Calculations on Ca2NH (P-3m1) with RPA@r2SCAN yield an enthalpy of formation of -0.73 eV/atom.
Calculations on Bi1 Sb1 Te3 (Cm) with r2SCAN+D3(BJ) yield an enthalpy of formation of -0.18 eV/atom.